Computed values

With r2SCAN meta-GGA, we obtain for Zr3NbV4Ge4 (I4mm) a formation energy from the elements of -0.69 eV/atom. Calculations on Zr<sub>2</sub>TiSn (#123) with r2SCAN meta-GGA yield a formation energy from the elements of -0.35 eV/atom. Calculations on Cd<sub>2</sub>HgSeTe<sub>2</sub> (#8) with r2SCAN+rVV10 (remark: doubtful: it includes the strain energy of another functional's geometry) yield a formation energy from the elements of -0.44 eV/atom. With r2SCAN+SOC, we obtain for AuAlSnS<sub>4</sub> (#82) a formation energy from the elements of -0.62 eV/atom. Calculations on MgCaPt2Al2 (P-3m1) with HSE06 hybrid DFT (remark: doubtful: it includes the strain energy of another functional's geometry) yield a formation energy from the elements of -0.97 eV/atom. With HSE06 hybrid DFT, we obtain for MgScV<sub>2</sub>N (#123) a formation energy from the elements of -0.48 eV/atom. With DFT (PBEsol), we obtain for Os3As2 (P-3m1) a formation energy from the elements of 0.48 eV/atom. Calculations on Cs2CaI3Cl (Immm) with DFT (PBEsol) yield a formation energy from the elements of -1.91 eV/atom. Calculations on Cd3Cu2ZnO6 (C2) with vdW-DF2 (remark: doubtful: it includes the strain energy of another functional's geometry) yield a formation energy from the elements of -0.96 eV/atom. Calculations on La<sub>4</sub>NiPt<sub>3</sub>Bi<sub>4</sub> (#215) with r2SCAN meta-GGA yield a formation energy from the elements of -1.06 eV/atom. Calculations on Ti<sub>2</sub>Rh (#227) with rSCAN yield a formation energy from the elements of -0.02 eV/atom. Calculations on Li<sub>3</sub>PSe<sub>4</sub> (lithium tetraselenophosphate) (#215) with HSE06 hybrid DFT yield a formation energy from the elements of -0.90 eV/atom. Calculations on Pt<sub>5</sub>Ni (#123) with PET-OMat-S (machine-learned potential) yield a formation energy from the elements of -0.04 eV/atom. With HSE06 hybrid DFT, we obtain for Sr<sub>2</sub>PdCuP<sub>2</sub> (#187) a formation energy from the elements of -1.03 eV/atom. Calculations on chalcopyrite silver aluminum selenide with SOGGA11 (remark: doubtful: it includes the strain energy of another functional's geometry) yield a formation energy from the elements of -0.59 eV/atom. Calculations on LiZr<sub>3</sub> (#194) with DFT (PBEsol) yield a formation energy from the elements of 0.23 eV/atom.